DFT results

| Compound | System | Theory | Result |
|---|---|---|---|
| bixbyite yttrium oxide | pair made of an O self-interstitial and Al on the Y site (O_i–Al_Y), charge -2, C1 symmetry | r2SCAN | ⟨d(Al–O)⟩ over 3 O neighbors of the defect Al 1.779 Å; defect bond length d_O-Al (shortest) 1.747 Å; total magnetic moment (spin contribution) 0 μB |
| zircon-type hafnium silicate | pair made of an O vacancy and Al on the Si site (V_O–Al_Si), charge 0, Cs symmetry | HSE06 at r²SCAN's lattice | ⟨d(Al–O)⟩ over 3 O neighbors of the defect Al 1.719 Å |